DFT results

compound	space group	theory	result	expt.
Cr(OH)2F·H2O	P2_1	r2SCAN+U+rVV10	density 2.75 g/cm³; energy above competing phases 49 meV/atom	-
Cs2Cr7S8	C2/m	r²SCAN	density 3.38 g/cm³; energy above competing phases 95 meV/atom; cohesive energy 3.86 eV/atom	-
MgZr2H6	P-3m1	r²SCAN	density 4.35 g/cm³; cohesive energy 3.52 eV/atom; states at Fermi level 0.14 per eV per atom	-
CsCr3Se3S2	P2_1/m	GGA-PBE	density 4.96 g/cm³; energy above competing phases -5 meV/atom; cohesive energy 3.76 eV/atom	-
Ba13Ni2In4	Immm	r²SCAN	density 4.08 g/cm³; energy above competing phases 122 meV/atom; cohesive energy 2.56 eV/atom; states at Fermi level 0.64 per eV per atom	-
LiAgAl2Te4	I-42m	r2SCAN+rVV10	density 4.75 g/cm³; energy above competing phases 24 meV/atom; cohesive energy 3.38 eV/atom	-
CsCu2Br3	Cmcm	r²SCAN	density 4.71 g/cm³; energy above competing phases -17 meV/atom; cohesive energy 3.02 eV/atom	-
Zr3Ti2Pt3	P6_3/mcm	r²SCAN	density 10.78 g/cm³; energy above competing phases -22 meV/atom; cohesive energy 6.40 eV/atom; states at Fermi level 0.85 per eV per atom	-
NpSe3	P2_1/m	r²SCAN	density 6.95 g/cm³; energy above competing phases -20 meV/atom; cohesive energy 4.27 eV/atom; states at Fermi level 0.10 per eV per atom	-
Cr(BF4)F	C2	r2SCAN+U	density 3.16 g/cm³; energy above competing phases -5 meV/atom	-
Sb2Te3	C2/m	r2SCAN+D4	density 6.16 g/cm³; energy above competing phases 35 meV/atom	Sb2Te3 (R-3m): density = 6.5 g/cm³ (300 K)
KNaSO4	P3m1	r²SCAN	density 2.72 g/cm³; energy above competing phases 14 meV/atom; cohesive energy 4.32 eV/atom	-
NaEu2SbO6	R3	r²SCAN	density 6.55 g/cm³; energy above competing phases 99 meV/atom; cohesive energy 4.92 eV/atom	-
Ca3Pt7B2	R-3m	GGA-PBE	density 12.38 g/cm³; energy above competing phases -71 meV/atom; cohesive energy 5.59 eV/atom; states at Fermi level 0.20 per eV per atom	-
Li5Fe4O9	C2/m	r2SCAN+U	density 4.07 g/cm³; energy above competing phases 83 meV/atom; states at Fermi level 0.16 per eV per atom	-
KMnH3	P6_3/mmc	r²SCAN	density 2.22 g/cm³; energy above competing phases 32 meV/atom; cohesive energy 2.38 eV/atom; states at Fermi level 0.31 per eV per atom	-